Calculated properties

Q: What does r2SCAN+rVV10 give for a Si dangling bond (backed by three Si, a centre of the Pb family) near the interface of SiO2 layer on Si(110) (0.7 Å into the Si from interface 2, total charge 0, reaction: Si• + HF → Si-F + H) (remark: one path at one site in one model; an end point may not be fully relaxed; not checked against measurements)?
A: The reaction energy at infinite separation of reactants and products is 0.40 eV.